* individual Ru adatom at the Cu(111) B-step with triangular microfacets: r2SCAN+rVV10 (remark: the adatom is metastable, as it's lower once it enters or rearranges the surface) energy at the step's foot relative to the terrace -0.998 eV